YScNi4 (F-43m, No. 216) by r²SCAN -> L* (CIELAB colour) 83, CIELAB a* 4, CIELAB b* 5, chroma C* 6
V3W4Mo (P4/mmm, No. 123) by r²SCAN -> L* (CIELAB colour) 80, CIELAB a* 2, CIELAB b* 1, chroma C* 2
ScTiNi4Ga2 (P-6m2, No. 187) by r²SCAN -> L* (CIELAB colour) 78, CIELAB a* -2, CIELAB b* -1, chroma C* 2
LaNiCuGe2 (P4/nmm) by r²SCAN -> L* (CIELAB colour) 70, CIELAB a* 4, CIELAB b* 1, chroma C* 4
Zr2V3Ru (P63/mmc, No. 194) by r²SCAN -> L* (CIELAB colour) 81, CIELAB a* 1, CIELAB b* 2, chroma C* 2
Sc5Ru4Pt (P4/mmm, No. 123) by r²SCAN -> L* (CIELAB colour) 71, CIELAB a* -2, CIELAB b* 3, chroma C* 4
YPt5Al (P4/mmm, No. 123) by r²SCAN -> L* (CIELAB colour) 80, CIELAB a* -2, CIELAB b* -6, chroma C* 6
LaRh6Ge3As (P-6m2) by r²SCAN -> L* (CIELAB colour) 77, CIELAB a* 1, CIELAB b* 0.00, chroma C* 1
Tb9Sb5O5 (P4/n, No. 85) by r²SCAN -> L* (CIELAB colour) 65, CIELAB a* -3, CIELAB b* -3, chroma C* 4
Nb5Ru6Pd (Immm, No. 71) by r²SCAN -> L* (CIELAB colour) 82, CIELAB a* 0.00, CIELAB b* -1, chroma C* 1
Mg3Au2In (Pmc21) by r²SCAN -> L* (CIELAB colour) 89, CIELAB a* 2, CIELAB b* 0.00, chroma C* 2
GdYbCd2 (Fm-3m, No. 225) by r²SCAN -> L* (CIELAB colour) 77, CIELAB a* -5, CIELAB b* 2, chroma C* 5
SrPdZn11 (C2/m, No. 12) by r²SCAN -> L* (CIELAB colour) 87, CIELAB a* 1, CIELAB b* 1, chroma C* 1
CaAgSi (P-6m2) by r²SCAN -> L* (CIELAB colour) 77, CIELAB a* -1, CIELAB b* 2, chroma C* 2
Mo3Pd2N (P4132, No. 213) by r²SCAN -> L* (CIELAB colour) 85, CIELAB a* 1, CIELAB b* 1, chroma C* 1
SrZnAl2 (Cmcm) by r²SCAN -> L* (CIELAB colour) 80, CIELAB a* 0.00, CIELAB b* -3, chroma C* 3
La2PdSi (P21/m, No. 11) by r²SCAN -> L* (CIELAB colour) 75, CIELAB a* 0.00, CIELAB b* 3, chroma C* 4
TaMnB4 (P6/mmm, No. 191) by r²SCAN -> L* (CIELAB colour) 76, CIELAB a* -2, CIELAB b* 2, chroma C* 3
Ca4Ga3 (R-3m, No. 166) by r²SCAN -> L* (CIELAB colour) 82, CIELAB a* 3, CIELAB b* 2, chroma C* 3
Sc3Pd2Zn (P4/mmm) by r²SCAN -> L* (CIELAB colour) 72, CIELAB a* 9, CIELAB b* 16, chroma C* 18
Nb3Mo4 (I4/mmm) by r²SCAN -> L* (CIELAB colour) 81, CIELAB a* 1, CIELAB b* 0.00, chroma C* 1
YFe2Si2B (P4/mmm, No. 123) by r²SCAN -> L* (CIELAB colour) 72, CIELAB a* 4, CIELAB b* 4, chroma C* 6
Ca7Rh20B14 (Fmmm, No. 69) by r²SCAN -> L* (CIELAB colour) 75, CIELAB a* -1, CIELAB b* 7, chroma C* 7
PdAuGa (P-62m, No. 189) by r²SCAN -> L* (CIELAB colour) 83, CIELAB a* -2, CIELAB b* 0.00, chroma C* 2